compound  space group  case  functional  remark  result
CH2CO on the (321) surface of molybdenum  -  -  r2SCAN+rVV10//rev-vdW-DF2  the same calculation in rev-vdW-DF2 missed its lab check  binding energy to the surface (negative if bound) -3.30 eV; formation energy taking CH4(g), H2O(g) and H2(g) as reference states 0.99 eV
amorphous Al2O3 with 7.2 OH/nm²  -  reaction C6H5S* + H* → PhSH at a full inhibitor layer of benzenethiol (bound by PhSH + OH* → C6H5S* + H2O; 2.7 per nm²), 1.11 nm² supercell  HSE06-D3(BJ)//r2SCAN+rVV10  r2SCAN+rVV10 missed its lab check on layers' densities and losses; one patch of a glass that a learned potential made; other bonds change too; the reference surface relaxed to a lower form; the slab has a lower form  ΔE_rxn (separated products) 0.85 eV; reaction energy for desorption of the gaseous product 0.88 eV
copper dialuminide  I4/mcm, #140  one H atom captured by the Cu monovacancy, H coordinated by 2 Al, vacancy formation energy included, H referenced to H2 gas and removed Cu to elemental Cu  r2SCAN meta-GGA  not checked against measurements; a site further from the vacancy may bind it more  heat of solution without zero-point correction 1.59 eV; solution energy E_sol including zero-point energy 1.64 eV
surface-bound F atom on a slab of RhAl(110) with Al and Rh in the top layer  -  F coverage 1.3 atoms/nm², lowest-energy site  BEEF-vdW on rescaled rev-vdW-DF2 geometries  the same calculation in rev-vdW-DF2 missed its lab check on pure metals; has an imaginary mode, so a lower structure may lie near  adsorption energy (F taken from gaseous HF minus ½ H2, negative if exothermic) -0.99 eV